First-principles data

According to MS-PBEl, K₄Cs₂IBr₅ (Cmmm) (remark: doubtful: it includes the strain energy of another functional's geometry) has an enthalpy of mixing ΔH_mix from the I4/mmm end members CsK₂Br₃ and CsK₂I₃ of 15.09 meV/atom.